DFT results

gaseous Fe(CO)3(PH3), name: tricarbonyl(phosphine)iron; PBE0-D3(BJ)//ωB97X-D3(BJ) (remark: not checked against measurements; the double hybrid and the other functionals disagree); first VDE of the corresponding monoanion 2.17 eV
gaseous ZrO, name: zirconium monoxide; CCSD(T)//ωB97X-D3(BJ) (remark: not checked against measurements); first VDE of the corresponding monoanion 1.22 eV
gaseous PdH2, name: palladium dihydride; CCSD(T)//ωB97X-D3(BJ) (remark: not checked against measurements); first VDE of the corresponding monoanion 2.74 eV
gaseous MoCl2(CO), name: carbonyldichloromolybdenum; ωB97M-V//ωB97X-D3(BJ) (remark: not checked against measurements); first VDE of the corresponding monoanion 2.74 eV
gaseous CoH2Cl, name: chlorodihydridocobalt; r²SCAN-D4//ωB97X-D3(BJ) (remark: not checked against measurements); first VDE of the corresponding monoanion 3.13 eV
gaseous TaF, name: tantalum monofluoride; CCSD(T)//ωB97X-D3(BJ) (remark: not checked against measurements; includes a large, rough spin-orbit shift); first VDE of the corresponding monoanion 0.68 eV
gaseous Hf(SiH3)(OMe)3, name: trimethoxo(silyl)hafnium; ωB97M-V//ωB97X-D3(BJ) (remark: not checked against measurements; the ion is at best metastable); first VDE of the corresponding monoanion 0.91 eV
gaseous CHF2Cl, name: chlorodifluoromethane; PBE0-D3(BJ)//ωB97X-D3(BJ) (remark: not checked against measurements; not a one-electron transition, so may not be a spectrum's first strong band); VDE (anion optimizes to a loose complex of fragments) 3.85 eV
gaseous CdO, name: cadmium monoxide; B2GP-PLYP-D3(BJ)//ωB97X-D3(BJ) (remark: not checked against measurements); first VDE of the corresponding monoanion 1.85 eV
gaseous TaCl2(OH), name: dichloro(hydroxo)tantalum; B2GP-PLYP-D3(BJ)//ωB97X-D3(BJ) (remark: not checked against measurements); first VDE of the corresponding monoanion 1.42 eV
gaseous CoHCl2, name: dichlorohydridocobalt; ωB97M-V//ωB97X-D3(BJ) (remark: not checked against measurements; not a one-electron transition, so may not be a spectrum's first strong band); first VDE of the corresponding monoanion 4.42 eV
gaseous RhCp(CO)(OH2), name: aqua(carbonyl)(cyclopentadienyl)rhodium; B2GP-PLYP-D3(BJ)//ωB97X-D3(BJ) (remark: not checked against measurements; lacks the spin-orbit correction); VDE (anion optimizes to a loose complex of fragments) 2.49 eV
gaseous SH(OEt), name: ethoxohydridosulfur; ωB97M-V//ωB97X-D3(BJ) (remark: not checked against measurements; spin-contaminated); first VDE of the corresponding monoanion 2.35 eV
gaseous PtOBr2, name: dibromooxoplatinum; PBE0-D3(BJ)//ωB97X-D3(BJ) (remark: not checked against measurements); first VDE of the corresponding monoanion 3.87 eV
gaseous MnMe, name: methylmanganese; PBE0-D3(BJ)//ωB97X-D3(BJ) (remark: not checked against measurements); first VDE of the corresponding monoanion 0.73 eV
gaseous HfMe2, name: dimethylhafnium; PBE0-D3(BJ)//ωB97X-D3(BJ) (remark: not checked against measurements); first VDE of the corresponding monoanion 0.47 eV
gaseous Sn(OH)(dmap), name: (1-dimethylamino-2-propoxo)(hydroxo)tin; r²SCAN-D4//ωB97X-D3(BJ) (remark: not checked against measurements; the ion is at best metastable); anion vertical detachment energy (after anion rearrangement) 1.20 eV
gaseous GeN, name: germanium mononitride; B2GP-PLYP-D3(BJ)//ωB97X-D3(BJ) (remark: not checked against measurements); first VDE of the corresponding monoanion 3.19 eV
gaseous MoO(OH)2, name: dihydroxooxomolybdenum; ωB97M-V//ωB97X-D3(BJ) (remark: not checked against measurements); first VDE of the corresponding monoanion 1.52 eV
gaseous Ni(PMe3), name: (trimethylphosphine)nickel; CCSD(T)//ωB97X-D3(BJ) (remark: not checked against measurements); VDE (anion optimizes to a loose complex of fragments) 1.40 eV
gaseous GaO(OH), name: hydroxooxogallium; B2GP-PLYP-D3(BJ)//ωB97X-D3(BJ) (remark: not checked against measurements; spin-contaminated); first VDE of the corresponding monoanion 2.82 eV
gaseous C6HF5, name: pentafluorobenzene; B2GP-PLYP-D3(BJ)//ωB97X-D3(BJ) (remark: not checked against measurements); first VDE of the corresponding monoanion 1.34 eV
gaseous In(allyl), name: (allyl)indium; CCSD(T)//ωB97X-D3(BJ) (remark: not checked against measurements); first VDE of the corresponding monoanion 0.33 eV
gaseous GaH3(NMe3), name: trihydrido(trimethylamine)gallium; ωB97M-V//ωB97X-D3(BJ) (remark: not checked against measurements; the ion is at best metastable); VDE (anion optimizes to a loose complex of fragments) 0.99 eV